Formula, Symmetry, Theory, Result
Pd3Cu2Au4Sn, R-3m, r2SCAN+rVV10, density 14.31 g/cc; E_compound − E_competing phases 62 meV atom⁻¹; crystal binding energy relative to isolated atoms 4.21 eV/atom; DOS at EF 0.34 per eV per atom
BeCa₁₆La₇O₄₈Sb₈, #1, r2SCANh, computed electronic band gap 1.47 eV